{"compound": "Ni-doped Σ3 (111)[1-10] symmetric tilt grain boundary in bcc W", "system": "one solute atom per 0.70 nm²", "method": "RPBE", "remark": "the same calculation in r2SCAN missed its lab check", "lowest segregation energy, referenced to a substitutional site in bulk W (negative values favour segregation) [eV]": -1.70}